Simulation summary

1. MgYAl [P31m], Ga incorporated on the Al sublattice (GaAl) (next to 3 Mg and 6 Y), 1 in 9: DFT (r2SCAN) energy of substitution -0.63 eV